When a Hf-on-Ti substitution in copper titanium telluride (CuTi2Te4) (I41/amd, No. 141) (1 in 8) is calculated with HSE12s (remark: doubtful: the cells may be in different spin or electronic states, so their differences needn't come from the stated change), the net spin moment of the cell is 4.774 μB and the largest spin moment on one atom is 0.978 μB.

We ran LDA on a neutral Ti-on-Be antisite defect in BeTi intermetallic (Pm-3m, No. 221) (64-atom cell) (remark: doubtful: the moment doesn't fit the electron count, so bands are partly filled on this k-mesh) and found that its net spin moment of the cell is 1.075 μB and its largest spin moment on one atom is 0.451 μB.

When a Te-on-I substitution in SrFeO6I (P312, No. 149) (1 in 6) is calculated with GGA-PBEsol (remark: not the ground state), the net spin moment of the cell is 25 μB and the largest spin moment on one atom is 3.866 μB.

When a neutral I vacancy defect in gamma-H4NI (48-atom cell) is calculated with vdW-DF2, the net spin moment of the cell is 0.914 μB and the largest spin moment on one atom is 0.023 μB.

When a neutral O vacancy defect in lanthanum nickel titanium oxide (La2NiTiO6) (R-3, No. 148) (30-atom cell) is calculated with GGA-PBEsol (remark: not the ground state), the net spin moment of the cell is 4.001 μB and the largest spin moment on one atom is 1.371 μB.

When a neutral K interstitial in K5PdO2Br (P4/mmm) (36-atom cell) is calculated with r²SCAN, the net spin moment of the cell is 1 μB and the largest spin moment on one atom is 0.023 μB.

We ran r²SCAN on a neutral Ba vacancy defect in BaSrSiO4 (P21/m, No. 11) (28-atom cell) and found that its net spin moment of the cell is 2 μB and its largest spin moment on one atom is 0.464 μB.

When a Se-on-Br substitution (1-fold site) in NbOBr3 (niobium oxytribromide) (P-421m, No. 113) (1 in 24) is calculated with r2SCAN+rVV10, the net spin moment of the cell is 1 μB and the largest spin moment on one atom is 0.597 μB.

We ran TASK on a Sb-on-S substitution (site 3 of 4) in titanium tin sulfide (TiSn3S8) (P-3m1, No. 164) (1 in 24) (remark: doubtful: the moment doesn't fit the electron count, so bands are partly filled on this k-mesh) and found that its net spin moment of the cell is 0.750 μB and its largest spin moment on one atom is 0.166 μB.

We ran TASK on a neutral Tl vacancy in TlSnCl3 (R3c) (30-atom cell) (remark: doubtful: the moment doesn't fit the electron count, so bands are partly filled on this k-mesh) and found that its net spin moment of the cell is 0.556 μB and its largest spin moment on one atom is 0.141 μB.

When a Pb-on-Mn substitution (4-fold site) in yttrium manganese oxide (YMn7O12) (Im-3, No. 204) (1 in 14) is calculated with HSE06 (remark: not the ground state; doubtful), the net spin moment of the cell is 51 μB.

When a neutral interstitial Li atom in ZrTiGe4O12 (C2, No. 5) (36-atom cell) is calculated with r2SCAN+D3(BJ), the net spin moment of the cell is 1 μB and the largest spin moment on one atom is 0.657 μB.

We ran r2SCAN+rVV10 on a neutral Mn-on-La antisite defect in orthorhombic lanthanum manganite (40-atom cell) and found that its net spin moment of the cell is 36 μB and its largest spin moment on one atom is 4.300 μB.

We ran LDA on P substituting for Zn in ilmenite-type ZnSnO3 (R-3) (25% P) and found that its net spin moment of the cell is 0.912 μB and its largest spin moment on one atom is 0.323 μB.

When a neutral O vacancy defect (site 2 of 2) in titanium vanadium oxide (Ti2VO6) (P42/mnm, No. 136) (36-atom cell) is calculated with r²SCAN, the net spin moment of the cell is 6 μB and the largest spin moment on one atom is 1.413 μB.

We ran r²SCAN on a Ni-on-Ir substitution in a sheet of IrSF (1 in 12) and found that its net spin moment of the cell is 1 μB and its largest spin moment on one atom is 1.193 μB.

We ran r²SCAN on a P-on-S substitution (site 3 of 4) in Mg3Zn3S4Se2 (P3m1, No. 156) (6.25% P) (remark: doubtful: the moment doesn't fit the electron count, so bands are partly filled on this k-mesh) and found that its net spin moment of the cell is 0.796 μB and its largest spin moment on one atom is 0.268 μB.

When a neutral In vacancy defect (site 3 of 4) in scandium indium aluminum nitride (ScIn4AlN6) (C2, No. 5) (36-atom cell) is calculated with GGA-PBEsol, the net spin moment of the cell is 3 μB and the largest spin moment on one atom is 0.560 μB.

We ran r²SCAN on a K-on-La substitution in La2FeIn8 intermetallic (P4/mmm, No. 123) (1 in 8) (remark: not the ground state; doubtful) and found that its net spin moment of the cell is 9.358 μB.

We ran vdW-DF-cx on a neutral Ti-on-Sc antisite defect in lithium scandium titanium oxide (LiScTi2O6) (Pmc21, No. 26) (40-atom cell) and found that its net spin moment of the cell is 1 μB and its largest spin moment on one atom is 0.654 μB.

We ran B1WC on a neutral Rb vacancy in CsRbCdHgSb2 (P3m1) (24-atom cell) (remark: doubtful) and found that its net spin moment of the cell is 0.500 μB and its largest spin moment on one atom is 0.076 μB.

When a K-on-Ca substitution in scheelite-type calcium molybdate (I41/a, No. 88) (1 in 4) is calculated with r2SCAN+rVV10, the net spin moment of the cell is 1 μB and the largest spin moment on one atom is 0.135 μB.

We ran r²SCAN on a Bi-on-Ge substitution in Sr3GeO5 (P-43m, No. 215) (1 in 4) and found that its net spin moment of the cell is 1 μB and its largest spin moment on one atom is 0.185 μB.

When a Mn-on-Ti substitution (site 1 of 3) in titanium niobium aluminum nitride (Ti3NbAl2N2) (P3m1, No. 156) (1 in 12) is calculated with GGA-PBEsol (remark: doubtful), the net spin moment of the cell is 2.014 μB.